Computed values

At the DFT-PBEsol level, Nb₆Cr₅Ni (Immm) (on the lattice of Nb6Mo5Ni) shows a density of states within about 0.4 eV of the Fermi level of 1.098 states/eV per atom, a shear modulus (Hill average) of 41.56 GPa, a Young's modulus (Hill average) of 113.0 GPa, a Poisson's ratio (Hill average) of 0.359, a longitudinal speed of sound in a polycrystal of 4.996 km/s and a transverse speed of sound in a polycrystal of 2.340 km/s.
According to DFT-HSE06, Ca₂AuO₂Cl (R-3m) (+1% biaxial strain in the (0001) plane) has a strain normal to the (0001) plane of -0.622 %.
At the PET-OMat-S (machine-learned potential) level, CeMnOTe2 (C2/m) shows a bulk modulus of 51 GPa.
At the rev-vdW-DF2 level, Re₃S₃SeTe₂ (Cm) shows a net moment of 0.11 μB per atom.
At the SCAN+rVV10 level, BaSiN₂ (I-42d) shows a hole mass (harmonic mean over directions) of 0.742 m_e.
At the MS1 level, Mo4AlRuN2 (P-6m2) shows a computed band gap of 0.00 eV.
At the N12 level, CdZn₃S₃Te (R3m) shows an energy of formation of -0.57 eV per atom.
According to DFT (LDA), YbCo₂Ga₂ (I4/mmm) (-1% biaxial strain in the (001) plane) has a volume of 14.9 Å³ per atom.
At the optB88-vdW level, C₅H₄N₂O₂ (P2₁/m) (remark: doubtful) shows a mean electron mass of 3.24 electron masses.
According to CHGNet 0.3.0 (machine-learned potential), FeNi₂Au (R-3m) has a volume of 13.3 Å³ per atom.
According to HSE12, Gd2S3-type Y₂O₃ (at 10 GPa) has a computed band gap of 4.68 eV. In experiments on Y2O3 (Ia-3) at ambient pressure, the band gap is 5.5 eV.
According to DFT-r2SCAN, delta-VN (at 16 GPa) has a lattice constant a of 4.047 Å, a density of 6.509 g/cm³, a mean distance to the nearest neighbour of 2.023 Å, a shortest distance from N to its first shell of neighbours of 2.023 Å, a longest distance from N to its first shell of neighbours of 2.023 Å and a change in volume of -4.267 %. Measurements on VN (Fm-3m) at ambient pressure find a density of 6.13 g/cm³ (298 K). Measurements on VN (NaCl type, Fm-3m) at ambient pressure find a = 4.128 Å.